Computed values

formula	symmetry	method	remark	formation energy from the elements [eV atom⁻¹]
AuInSn	F-43m	LDA	-	-0.24
CdMg2SeTe2	I-4m2	PBEsol	-	-0.79
Cd4S3Se	Cm	r2SCAN	-	-0.81
AlAu2Zr	Fm-3m	LDA	-	-0.63
Li3BiTe4	Cmmm	PBEsol	-	-0.54
In4NPAs2	P-4m2	WC	doubtful: it includes the strain energy of another functional's geometry	-0.03
Ca2Ir2GaSi	P4mm	r2SCAN	-	-0.79
AlAu2Cu	Cmmm	PBEsol	doubtful: it relaxed to a cell whose proportions differ from the given one's by over 8%	-0.27
RbS2Sc	P6_3/mmc	revTPSS	doubtful: it includes the strain energy of another functional's geometry	-1.81
AgMgPdZr	F-43m	r2SCAN	-	-0.41
Sc2ZrAlN	P4/mmm	LDA	-	-1.23
S8TiZr3	R-3m	r2SCAN	doubtful: it includes the strain energy of another functional's geometry	-1.72
Hf2InZr	P4/mmm	optB88-vdW	-	-0.14
Ge6SSe3Te2	Pmm2	PBEsol	-	-0.17
Ag2Ge4PdPtSr2	C222	r²SCAN+rVV10	doubtful: it includes the strain energy of another functional's geometry	-0.55
Cu4PbS6Sn	Cm	PET-OMat-S (machine-learned potential)	-	-0.29